DFT results

Q: What does DFT-r2SCAN give for CaOs3PtSb12(13-41) surface (R-3, #148) (remark: may be polar)?
A: The surface formation energy is 1.1 J/m^2.

Task: estimate the DFT-r2SCAN result for LaOs2B2(110) surface (Fddd, #70).
Answer: surface formation energy 1.9 J/m^2

Task: estimate the r2SCAN+rVV10 result for the (312) surface of MgBe4Se5 (I-4).
Answer: surface formation energy 0.7 J/m^2

Q: What does DFT-r2SCAN give for the (1-10) surface of Nb12SnGe3 (P-1)?
A: The surface formation energy is 1.7 J/m^2.

Task: estimate the r2SCAN+rVV10 result for CuTe(111) surface (Fm-3m, #225).
Answer: surface formation energy 0.2 J/m^2

Q: What does DFT-r2SCAN give for LiGaAs4(100) surface (P41, #76)?
A: The surface formation energy is 0.6 J/m^2.

Q: What does DFT-r2SCAN give for ZrNb2C3(010) surface (Immm, #71)?
A: The surface formation energy is 1.6 J/m^2.

Task: estimate the DFT-r2SCAN result for Hg2MoO4(102) surface (P21/c, #14).
Answer: surface formation energy 0.2 J/m^2